Simulation summary

| compound | symmetry | theory | energy above the rivals' mixture by the RPA [meV per atom] |
|---|---|---|---|
| Na₂Rh₂Ga₂B | I4/mmm, no. 139 | the RPA on the rivals' mixture (on r2SCAN's orbitals) | 167 |
| Cu₂ScGaS₄ | I-4, no. 82 | the RPA on the rivals' mixture (on r2SCAN's orbitals) | 95 |
| anti-bixbyite beryllium nitride | - | the RPA on the rivals' mixture (on r2SCAN's orbitals) | -1200 |
| MoBe3 | Pm-3m | the RPA on the rivals' mixture (on r2SCAN's orbitals) | 26 |
| Cu₆InP₃ | R3m, no. 160 | the RPA on the rivals' mixture (on r2SCAN's orbitals) | 64 |